Within DFT (r2SCAN), Mg4Pt2PdZn in C2/m, monoclinic is found to have a mean atomic volume of 15.8 Å3/atom.

Ta2NbMoCo2 in Fmm2, orthorhombic was studied in DFT-PBEsol, where its mean atomic volume equals 14.7 Å3/atom.

Pd8Al2Sb in C2/m, monoclinic was studied in SevenNet-l3i5 (machine-learned potential), where its mean atomic volume equals 15.7 Å3/atom.

Within DFT (r2SCAN), Na4MgZnCl4Br4 in Immm, orthorhombic is found to have a mean atomic volume of 25.1 Å3/atom.